Calculated properties

formula  space group  case  experiment  theory  remark  result
BaTeS3  Pnma  -  -  r2SCAN+rVV10  -  total (electronic + ionic) dielectric constant ε0 for screening of a point charge 13.0
Cu4MnTe4  I-42m  (111) surface  -  r²SCAN  -  surface energy σ 0.37 J/m^2
(10-10)-oriented ThHg3 surface  P63/mmc  -  -  RPBE  -  H adsorption energy (RPBE) 0.13 eV
CaGeN  R-3m  -  -  r²SCAN  -  mean atomic volume 18.1 Å³ per atom
CuAu7  Fm-3m  -  -  r²SCAN  -  mean atomic volume 16.9 Å³ per atom
calcium orthostannate (Ca2SnO4)  Pbca  (010) facet  -  r²SCAN  -  surface energy σ 1.18 J/m^2
Zn2PN3  Cmc21  (100) surface  -  r²SCAN  -  r²SCAN adsorption energy E_ads of molecularly adsorbed H2 -0.14 eV
SrPb7Al16Te32  I422  -  -  HSEsol  -  calculated bandgap energy 1.59 eV
NbSeS  Pnma  -  -  r2SCAN+D4  -  elastic shear modulus 25 GPa; modulus of elasticity 64 GPa
LiNiMnO4  Imma  -  -  r2SCAN+U  -  elastic shear modulus 69 GPa; modulus of elasticity 177 GPa
LuBiO4  P4/nbm  interstitial phosphorus atom (P_i)  -  the study of a defect (r2SCAN, against HSE06's band edges)  -  defect formation energy at mid-gap under the most favorable growth conditions 0.55 eV; formation energy of the interstitial with the Fermi level at midgap, referenced to the pure element -8.91 eV
Rb2TiW3O12  R-3m  -  -  DD-RSH-CAM with spin-orbit coupling  -  calculated excess of the smallest direct bandgap over the fundamental bandgap at the DD-RSH-CAM level 0.08 eV
CaBi2  Cmcm  -  -  r2SCAN+rVV10  -  E_f -0.64 eV/atom
alpha-dysprosium(III) sulfide  -  start: r²SCAN  band gap = 1.77 eV (orthorhombic)  GW (G0W0 from r2SCAN)  4f levels left out  calculated bandgap energy 1.72 eV
CuIn3As2Se2  P-4m2  interstitial oxygen atom (O_i)  -  the study of a defect (r2SCAN+rVV10, against HSE06's band edges)  -  defect formation energy at mid-gap under the most favorable growth conditions 1.97 eV; formation energy of the interstitial with the Fermi level at midgap, referenced to the pure element -0.73 eV
TeS2  R-3m  -  -  r2SCAN+D3  -  calculated ΔE (lowest direct gap − fundamental gap, free-standing 1L) 0.73 eV; monolayer ionization potential 6.20 eV; vacuum potential step across an isolated monolayer 0.00 eV; calculated band gap increase from bulk to freestanding monolayer 0.27 eV; net sheet magnetisation of a free-standing layer 0 μB per nm²